{"compound": "W8Mo", "space_group": "No. 139", "method": "r2SCAN", "total magnetic moment per atom [μB/atom]": 0.00}